Calculated properties

GGA-PBEsol gives hexagonal Co3Ti3Ge2Si (P-62m) an atomic volume of 13.0 Å^3/atom.